rev-vdW-DF2 predicts that NbVN2 (Cm) (remark: doubtful: it includes the strain energy of another functional's geometry) has an energy relative to the Pmm2 order of -9.731 meV/atom.
PBE gives ordered W0.5Mo1.5N (P-4m2, #115) (P-4m2 ordered phase, 33% dissimilar pairs) (remark: doubtful: it includes the strain energy of another functional's geometry) an energy relative to the Pmm2 order of 0.465 meV/atom.